First-principles data

[transition-state theory on r2SCAN+rVV10] amorphous SiO2 with 4.1 OH per nm², reaction O-H* + MoCl5 → O-MoCl4* + HCl at a full inhibitor layer of (tert-butyl)(dimethylamino)dimethylsilane (bound by SiMe2(tBu)(NMe2) + H* → SiC6H15* + C2H7N; 2.1 per nm²), less one molecule per cell,, 1.45 nm² cell, gas at 10 Pa (remark: not checked against measurements; one patch of a glass that a learned potential made; the slab has a lower form; with estimated vibrations): log10 of the net rate per site in s⁻¹ at 250 °C, ignoring competing reactions = -1.7, log10 of the net rate per site in s⁻¹ at 400 °C, ignoring competing reactions = -1.5, log10 of the net rate per site in s⁻¹ at 550 °C, ignoring competing reactions = -1.3
[r2SCAN (VASP)] GaP [No. 216], As substituting for P at the (111) coherent twin boundary, a rotation twin, charge 0: ΔV_rel at a site remote from the fault plane = 4.3 Å^3
[ωB97M-V/C-PCM//B3LYP-D4] Si–C bond cleavage in the SiC or SiCO cluster model Si(CH2SiH3)2F-CH2SiH3 by HF in aqueous solution, 3 further explicit waters, etchant at 1 mol/L, associative path (remark: this method missed its lab check): G_rel of the reactant complex (RC) at 25 °C, with the infinitely separated reactants set to zero = 35.5 kJ/mol, Gibbs free energy of the intermediate (adduct) relative to the separated reactants at 25 °C = 82.0 kJ/mol, Gibbs energy at 25 °C of the second activated complex (Si–C bond scission and 2 hydrogen transfers) taking the separated reactants as zero = 171.9 kJ/mol, ΔG of the product complex vs. separated reactants (25 °C) = -65.1 kJ/mol
[transition-state theory on r2SCAN+rVV10] bare β-Si3N4(0001), reaction Si2Cl6 → SiCl3* + SiCl3* (dissociative adsorption; SiCl3 = trichlorosilyl), 1.50 nm² cell (remark: this method missed its lab check on barriers): lg(k/s⁻¹) for passage over the barrier from the adsorbed state at 100 °C = -10.8, lg(k/s⁻¹) for passage over the barrier from the adsorbed state at 200 °C = -5.7, lg(k/s⁻¹) for passage over the barrier from the adsorbed state at 300 °C = -2.4, lg(k/s⁻¹) for passage over the barrier from the adsorbed state at 400 °C = 0.0
[HSE06 ΔSCF on r2SCAN geometries] a-In-Ga-O (cation ratio In:Ga = 1:1), O atom (neighbours Ga at 1.88 Å (which has 4 O), In at 2.21 Å (6 O), In at 2.22 Å (6 O), In at 2.36 Å (6 O)), defect-free, quenched sample 3 (remark: not checked against measurements; a learned potential made the glass): O 1s core-level binding energy shift relative to the O average in the defect-free film = 0.46 eV
[a collision-limit estimate on ωB97M(2)//PBE0-D3(BJ)] the gas-phase reaction ZrI(OMe)3 → Zr(OMe)3 + I (remark: not checked against measurements): upper limit of log10 k∞ (k∞ in s⁻¹) at 200 °C = -22.3, upper limit of log10 k∞ (k∞ in s⁻¹) at 300 °C = -15.3, upper limit of log10 k∞ (k∞ in s⁻¹) at 400 °C = -10.4
[LC-ωPBE-D3(BJ)/SMD//B3LYP-D4] the aqueous cleavage of the Hf-O bond of Hf(OH)3-OY(OH)2(H2O) (a cluster model of doped or mixed HfO2) by F⁻, 3 further explicit waters, etchant at 1 mol/L, a path on which the metal first binds the new group (remark: this method missed its lab check; the change with temperature is unreliable; the metal has fewer neighbors than in many solids, so may react far more easily than its film; the metal may hold too few waters; ωB97M-V's barriers on metals are below measured ones; forms with a further bridge, which can be much lower, were left out): log₁₀(k_TST/s⁻¹) per bond (80 °C, [etchant] = 1 M) = 4.2
[RPBE on r2SCAN+rVV10 geometries] isolated Cr atom on defective free-standing ML 1T-PtS2 (one V_S, upper S sublayer) (remark: the same calculation in r2SCAN+rVV10 missed its lab check): transition-state energy for penetration relative to the free atom = -0.56 eV, transition-state energy for passing through the sheet, relative to an adatom on the pristine sheet = 0.78 eV
[transition-state theory with Eckart tunneling on PW6B95-D3(BJ)//ωB97X-D3(BJ)] gas-phase reaction Si(CH3)2(N(CH3)2)2 + Si(OH)2(OSiH3)2 → Si(CH3)2(N(CH3)2)(OSi(OH)(OSiH3)2) + HN(CH3)2, second reactant: a molecular model of a geminal silanol; surface modeled: silica (remark: not checked against measurements; part of the path wasn't followed, so the barrier may be higher): log10 k_HPL at 100 °C (k in cm³/molecule/s) = -21.3, log10 k_HPL at 200 °C (k in cm³/molecule/s) = -20.6, log10 k_HPL at 300 °C (k in cm³/molecule/s) = -20.1, log10 k_HPL at 400 °C (k in cm³/molecule/s) = -19.8
[hybrid DFT (HSE06)] near-interfacial V_O in an amorphous HfO2/In3GaZn2O8 bilayer, both layers amorphous, 0.5 Å into the amorphous In3GaZn2O8 from interface 1, total charge +2, reaction: H in the O vacancy + H on a nearby anion → the vacancy + H2 (remark: one path at one site in one model; the reactants have a lower arrangement; not checked against measurements): energy barrier from the initial state to the transition state = 0.89 eV, energy of reaction (final minus initial state) = 0.76 eV
[r2SCAN+rVV10] single Ag adatom on a free-standing pristine 1H-MoSe2 monolayer, where it lands (remark: this method missed its lab check): out-of-plane distance from the centre plane of the sheet = 3.73 angstrom
[DFT (r2SCAN)] cation-anion co-doped bulk Al0.67Sc0.33N in the graphite-like hexagonal phase (sheets held planar, Ca replacing 8.33% of cations and O replacing 8.33% of anions), stress-free, one quasi-random Al28Sc16Ca4N44O4 cell (remark: not checked against measurements): cell length a = 3.478 angstrom, unit-cell edge c = 4.377 angstrom
[ωB97M-V//PBE0-D3(BJ)] the gas-phase reaction BMe2Br → BMe2 + Br (remark: not checked against measurements): BDE at 298 K = 441.0 kJ/mol, Gibbs free energy change of the reaction at 298 K and 1 bar = 401 kJ/mol, Gibbs free energy change of the reaction at 500 K and 1 bar = 373 kJ/mol, Gibbs free energy change of the reaction at 700 K and 1 bar = 345 kJ/mol
[HSE06-D3//r2SCAN+rVV10] C2H4 on the fully Si–CH3 terminated Si(111) surface, coverage 0.87 per nm², intact (remark: not checked against measurements; at best metastable, as a reacted form is lower in r2SCAN+rVV10): adsorption energy (negative if bound) = -0.17 eV
[hybrid DFT (HSE06)] ZB InP, As_{P} defect, neutral: isotropic on-site force constant of As = 10.7 eV/Å²
[hybrid DFT (HSE06)] O vacancy filled by one H in amorphous In-Ga-Zn oxide, In:Ga:Zn atomic ratio 1:1:4, mean over sites, Fermi level at the conduction band minimum, against ½O2 and ½H2 (remark: a learned potential made the glass; not checked against measurements): E_form, charge state +1 = 3.16 eV
[HSE06 on r2SCAN geometries] an extra Cu atom in amorphous Si3N4, mean over cells' lowest sites (remark: not checked against measurements; a learned potential made the glass; the guest binds to a flaw of the glass in some cells; an electronic state is unsure): (+2/+1) double donor level above the valence band = 0.32 eV
[LAK on r2SCAN geometries] amorphous In-Ga-Zn-O (In:Ga:Zn = 1:3:6), Ga atom (neighbours O at 1.83, 1.83 and 1.85 Å; H at 1.69 Å; nearest metal Zn at 3.02 Å; 1.69 Å from the defect) at an O vacancy holding one H (charge 0; as H on metal; the missing O was bonded to 1 Ga and 3 Zn; nearest metals Zn at 1.8 Å, Ga at 1.9 Å, Zn at 2.2 Å, Zn at 2.7 Å and Zn at 3.5 Å) (remark: a learned potential made the glass; it may ionize in a larger cell; this form is never the stable one in HSE06): s-like net spin within the atom's PAW radius = 0.015 electrons, on-site p spin magnetisation within the PAW radius = 0.025 electrons, spin-up minus spin-down d occupation in the atom's PAW sphere = 0.004 electrons
[DFT (r2SCAN)] amorphous In-Ga-Zn-O (In:Ga:Zn = 2:1:3), In atom (bonded to 7 O; to 6 O without the defect; 3.48 Å from the defect) at an O vacancy holding one H (charge -1; as H on metal; the missing O was bonded to 1 In and 2 Zn; nearest metals Zn at 1.9 Å, Zn at 2.2 Å, In at 2.4 Å, In at 2.8 Å and Zn at 3.1 Å) (remark: not checked against measurements; a learned potential made the glass; it may ionize in a larger cell; metals trap two of the electrons, and in HSE06 such forms are almost never as stable as charge +1; without the cell's charged background, about 0.2 eV higher per unit of positive charge; with the core hole its sign may differ): initial-state In 1s core-level binding energy shift relative to the In average in the defect-free film = 0.26 eV, initial-state chemical shift of the In 1s XPS binding energy from the same atom's defect-free value = 0.20 eV
[r2SCAN+rVV10] bare (111) face of copper, reaction Hf(NEtMe)4 → Hf(NEtMe)3* + NEtMe* (Hf(NEtMe)4 = tetrakis(ethylmethylamido)hafnium) at a full inhibitor layer of acetic acid (bound by AcOH → C2H3O2* + ½ H2; 6.7 per nm²), less one molecule per cell,, 1.48 nm² cell (remark: the inhibitors move aside, over an unknown barrier): net Bader charge of the reacting Cu atom at the TS = 0.06 e, net Bader charge of the reacting Hf atom at the TS = 2.56 e, net Bader charge of the reacting N atom at the TS = -1.10 e
[HSE06-D3(BJ)//r2SCAN+rVV10] clean AlN(10-10) surface, reaction In(CH3)3(g) → In(CH3)2* + CH3* (dissociative adsorption; In(CH3)2 goes to the N atom and CH3 to the Al atom) at two top atoms that surface each other across a trough (bare Al and bare N), 1.23 nm² cell (remark: not checked against measurements): ΔE_ads before reaction (negative if bound) = -2.53 eV, product energy referenced to the separated reactants = -2.73 eV
[ωB97M-V/SMD//B3LYP-D4 with no outer waters] ligand substitution [Co(H2PO4)(H2O)5]⁺ + H2PO4⁻ → [Co(H2PO4)2(H2O)4] + H2O in aqueous solution, ligand, in any protonation state: phosphate (remark: this method missed its lab check; the method's mean absolute error on like measurements is 8.1 log units): common logarithm of the equilibrium binding constant at 25 °C = 7.4, standard Gibbs energy of reaction (ΔrG°) at 25 °C = -42.5 kJ/mol
[PBE0-D3(BJ) on r2SCAN+rVV10 geometries] amorphous organosilicate dielectric (SiCOH) averaging 0.33 methyl groups per silicon atom (simulated as Si30C10O55H30), reaction Si-O + H2 → Si-H + H-O of one molecule with one Si-O bond, at one 1.6 Å bond picked as typical, with the attacked Si bonded to 4 O, and the leaving O to 2 Si at an angle of 164° to the bond (remark: the glass is a bond-switching model): calculated Γ-point band gap of the cell before the molecule is introduced = 8.00 eV, calculated cell bandgap at the Γ point with the molecule adjacent, prior to reaction = 8.05 eV, calculated zone-center band gap of the transition-state supercell = 7.15 eV, calculated Eg (supercell, Γ, product state) = 7.92 eV
[DFT (r2SCAN)] w-MgTe with a 180° domain wall on (11-20), the armchair inversion boundary, at +3% biaxial strain across the polar axis (remark: not checked against measurements): domain wall energy = 57.1 mJ/m², areal energy barrier for rigid domain-wall motion by one step = 67.2 mJ/m², domain-to-domain polarization change, ΔP = 79.7 μC/cm2